Computed values

Task: estimate the r2SCAN+rVV10 result for monoclinic (P21/c) Hf0.75Zr0.25O2 with Ti on 6.25% of the cation sites (stress-free, one quasi-random Hf23Zr7Ti2O64 cell).
Answer: ECN of O 3.4 and mean interatomic distance from O to its bonded neighbors 2.121 Å

Task: estimate the r2SCAN+rVV10 result for one Ar atom in InGaZnO4 in the amorphous state (at one cell's bottleneck, in a ring of 3 Ga, 2 In and 5 O atoms, centred 1.79 Å from the nearest atom of the undisturbed glass, closest contact Ar to O 2.47 Å) (remark: a learned potential made the glass; bonds of the glass change; a lower path may be missing).
Answer: hop length d over the migration barrier 5.4 Å, max net atomic shift over the hop (glass atoms only) 1.0 Å, hopping barrier for that one jump from its shallower minimum, using coarser settings 1.74 eV and single-hop migration barrier from the deeper site (coarser settings) 3.15 eV

Task: estimate the harmonic transition-state theory on r2SCAN+rVV10//rev-vdW-DF2 result for CH3OH* → CH3O* + H* on Ir(111) precovered with 3.9 CO/nm² (surface cell area 1.03 nm²) (remark: the same calculation in rev-vdW-DF2 missed its lab check on clean surfaces' barriers).
Answer: base-10 logarithm of the forward reaction rate constant in s⁻¹ at 200 °C 6.1, base-10 logarithm of the forward reaction rate constant in s⁻¹ at 300 °C 7.2, base-10 logarithm of the forward reaction rate constant in s⁻¹ at 400 °C 8.0 and log10 of the reverse rate constant in s⁻¹ at 300 °C, per site at unit coverages 8.8

Task: estimate the ωB97M-V/SMD//B3LYP-D4 result for the aqueous oxidation of the Si-Si bond of SiH(SiH3)(OH)-SiH3 (a cluster model of silicon) by H2O2 with HF (3 further explicit waters, etchant at 1 mol/L, its parts already together, one-step oxidation) (remark: this method missed its lab check).
Answer: relative Gibbs energy of the pre-reactive complex (25 °C, separated reactants as zero) 18.2 kJ mol⁻¹, transition-state Gibbs free energy relative to separated reactants, formation of 2 Si-O bonds with Si-Si and O-O cleavage and 3 H transfers at 25 °C 98.0 kJ mol⁻¹ and G(product complex) − G(separated reactants) at 25 °C -513.1 kJ mol⁻¹

Q: What does r2SCAN+rVV10 give for Sb_6 on ML 1T-PtSe2 (lowest total energy among the structures sampled, no cluster-surface reaction) (remark: this method missed its lab check; the intact adatom is only metastable)?
A: The energy gain per atom on clustering of isolated adatoms (positive if clustering is favourable) is 1.77 eV and the binding energy of one atom to the rest of the adsorbed cluster, relative to an isolated adatom (positive if bound) is 2.09 eV.

Task: estimate the r2SCAN+rVV10 result for a metal–ferroelectric–metal stack (Pca2_1 Hf0.5Zr0.5O2 (001) film, TaC (001) electrodes, short-circuited) (t = 8 cation planes, cation-ordered alloy, rock-salt TaC strained to lattice-match the film, sharp single-domain model, P measured from the cubic fluorite phase, layers counted from the interface P points away from) (remark: not checked against measurements; the electrode is strained by up to 5.3%).
Answer: mean cation Bader charge q_Bader in cation plane 7 2.66 e and mean cation Bader charge q_Bader in cation plane 8 2.46 e

Task: estimate the r2SCAN-D4//ωB97X-D3(BJ) result for the reactant complex of the gas-phase abstraction Co(tmeda)Cl2 + OH → Co(CH3N(CH3)CH2CHN(CH3)CH3)Cl2 + H2O (triplet; tmeda: tetramethylethylenediamine) (remark: not checked against measurements; spin-contaminated).
Answer: relative enthalpy ΔH at 298 K (isolated reactants taken as zero) -181.9 kJ mol⁻¹

Task: estimate the CCSD(T)//ωB97X-D3(BJ) result for the gas-phase dissociative electron attachment e⁻ + SiPhF3 → SiF3 + Ph⁻ (remark: not checked against measurements).
Answer: thermochemical threshold at 0 K 3.62 eV